Crystal & Space group & Method & Result \\
\hline
Sr2SnS3F2 & Pnma & r²SCAN & rms displacement along one axis at 0 K (Sr) 0.043 Å; rms displacement along one axis at 0 K (Sn) 0.039 Å; rms displacement along one axis at 0 K (S) 0.055 Å; rms displacement along one axis at 0 K (F) 0.064 Å \\
hexagonal dinickel phosphide & - & r²SCAN & rms displacement along one axis at 0 K (Ni) 0.046 Å; rms displacement along one axis at 0 K (P) 0.046 Å \\
lanthanum cobalt chromium oxide (La2CoCrO6) & P21/c & r2SCAN+U & rms displacement along one axis at 0 K (La) 0.032 Å; rms displacement along one axis at 0 K (Co) 0.033 Å; rms displacement along one axis at 0 K (Cr) 0.035 Å; rms displacement along one axis at 0 K (O) 0.056 Å \\
zinc scandium chromium sulfide (ZnScCrS4) & Imma & r²SCAN & rms displacement along one axis at 0 K (Zn) 0.046 Å; rms displacement along one axis at 0 K (Sc) 0.047 Å; rms displacement along one axis at 0 K (Cr) 0.042 Å; rms displacement along one axis at 0 K (S) 0.049 Å \\
InBa3Cl3F6 & P63/m & r²SCAN & rms displacement along one axis at 0 K (Ba) 0.039 Å; rms displacement along one axis at 0 K (In) 0.037 Å; rms displacement along one axis at 0 K (Cl) 0.063 Å; rms displacement along one axis at 0 K (F) 0.066 Å \\
CdSO4·H2O & P21/c & r²SCAN & rms displacement along one axis at 0 K (Cd) 0.042 Å; rms displacement along one axis at 0 K (H) 0.130 Å; rms displacement along one axis at 0 K (S) 0.045 Å; rms displacement along one axis at 0 K (O) 0.066 Å \\
cobalt distannide & I4/mcm & r²SCAN & rms displacement along one axis at 0 K (Co) 0.045 Å; rms displacement along one axis at 0 K (Sn) 0.036 Å \\
6H-Ir2CaBa3O9 & C2/c & r²SCAN & rms displacement along one axis at 0 K (Ba) 0.040 Å; rms displacement along one axis at 0 K (Ca) 0.042 Å; rms displacement along one axis at 0 K (Ir) 0.027 Å; rms displacement along one axis at 0 K (O) 0.062 Å \\
FeSnP2O8 & P21/m & r2SCAN+U & rms displacement along one axis at 0 K (Fe) 0.045 Å; rms displacement along one axis at 0 K (Sn) 0.032 Å; rms displacement along one axis at 0 K (P) 0.040 Å; rms displacement along one axis at 0 K (O) 0.057 Å \\
copper cobalt palladium oxide (CuCoPdO4) & Imma & r2SCAN+U & rms displacement along one axis at 0 K (Cu) 0.045 Å; rms displacement along one axis at 0 K (Co) 0.033 Å; rms displacement along one axis at 0 K (Pd) 0.029 Å; rms displacement along one axis at 0 K (O) 0.049 Å \\
ZnCoTiP3O12 & R3c & r2SCAN+U & rms displacement along one axis at 0 K (Zn) 0.050 Å; rms displacement along one axis at 0 K (Co) 0.040 Å; rms displacement along one axis at 0 K (Ti) 0.039 Å; rms displacement along one axis at 0 K (P) 0.040 Å; rms displacement along one axis at 0 K (O) 0.060 Å \\
thulium silver telluride (TmAgTe2) & P-3m1 & r2SCAN+rVV10 & rms displacement along one axis at 0 K (Ag) 0.055 Å; rms displacement along one axis at 0 K (Tm) 0.036 Å; rms displacement along one axis at 0 K (Te) 0.038 Å \\